r2SCAN run on GaSiTe4 (No. 82), I incorporated on the Te sublattice, 1-in-20 replacement finished: length of lattice vector a = 6.101 angstrom, length of lattice vector c = 10.72 angstrom, avg. dopant–NN distance (2 neighbors) = 2.707 angstrom, per-atom volume change ΔV/V0 = 2.253 %
r2SCAN run on IrRh2Pt (P4/mmm), Mn substituting for Rh, 1 in 16 finished: length of lattice vector a = 2.714 angstrom, length of lattice vector c = 7.723 angstrom, avg. dopant–NN distance (12 neighbors) = 2.714 angstrom, per-atom volume change ΔV/V0 = -0.002 %
r2SCAN run on CaRu2C2 (No. 139) finished: length of lattice vector a = 3.789 angstrom, length of lattice vector c = 9.921 angstrom, crystal density = 6.206 g/cm3, avg. NN distance rNN = 2.264 angstrom, shortest interatomic distance = 2.050 angstrom
r2SCAN run on RuCoGaGe (No. 216) finished: length of lattice vector a = 5.882 angstrom
r2SCAN run on MgMnC2O6 (No. 148), S incorporated on the O sublattice, 1-in-18 replacement finished: length of lattice vector a = 4.757 angstrom, length of lattice vector c = 15.64 angstrom, mean dopant–nearest-neighbour distance = 1.702 angstrom, per-atom volume change ΔV/V0 = 5.354 %
r2SCAN run on scheelite-type ZrSiO4, Mg incorporated on the Zr sublattice, 1-in-8 replacement finished: length of lattice vector a = 4.733 angstrom, length of lattice vector c = 10.58 angstrom, avg. dopant–NN distance (8 neighbors) = 2.245 angstrom, per-atom volume change ΔV/V0 = 0.146 %
r2SCAN run on RbPt2Se3 (R-3m), S substituting for Se, 1 in 12 finished: length of lattice vector a = 7.389 angstrom, length of lattice vector c = 20.42 angstrom, avg. dopant–NN distance (3 neighbors) = 2.374 angstrom, per-atom volume change ΔV/V0 = -0.900 %
PBEsol run on Pt7Cu (Fm-3m), Al substituting for Pt (next to 12 Pt), 1 in 28 finished: length of lattice vector a = 7.753 angstrom, avg. dopant–NN distance (12 neighbors) = 2.709 angstrom, per-atom volume change ΔV/V0 = -0.350 %
r2SCAN run on Heusler TiCo2Al, Si incorporated on the Al sublattice, 1-in-8 replacement finished: length of lattice vector a = 5.789 angstrom, avg. dopant–NN distance (8 neighbors) = 2.470 angstrom, per-atom volume change ΔV/V0 = -0.527 %
r2SCAN run on CaYPd5Ge2 (P4/mmm) finished: length of lattice vector a = 4.233 angstrom, length of lattice vector c = 8.925 angstrom
r2SCAN+rVV10 run on MoO3-II (No. 11), Ru incorporated on the Mo sublattice, 1-in-8 replacement finished: length of lattice vector a = 3.896 angstrom, unit cell dimension b = 3.700 angstrom, length of lattice vector c = 7.027 angstrom, avg. dopant–NN distance (4 neighbors) = 1.847 angstrom, per-atom volume change ΔV/V0 = -0.445 %
r2SCAN+rVV10 run on CrGaSe3 (No. 9), Pb incorporated on the Cr sublattice, 1-in-6 replacement finished: length of lattice vector a = 3.828 angstrom, unit cell dimension b = 19.55 angstrom, length of lattice vector c = 6.226 angstrom, avg. dopant–NN distance (6 neighbors) = 2.866 angstrom, per-atom volume change ΔV/V0 = 4.179 %